compound, space group, system, functional, remark, result
orthorhombic Au3BaSr, "Amm2, no. 38", pressure: 2 GPa, DFT-PBEsol, -, mean atomic volume 27 Å³ per atom
Li7Nb12O24, P-1, -, DFT-r2SCAN, -, E_f -2.6 eV per atom
tetragonal Au2CuIn, "I-4m2, no. 119", -, DFT-PBEsol, without LO-TO splitting, highest optical phonon frequency at Γ 156 cm-1
hexagonal BaNi2Pd3, "P6/mmm, no. 191", -, DFT-PBEsol, -, mean atomic volume 17 Å³ per atom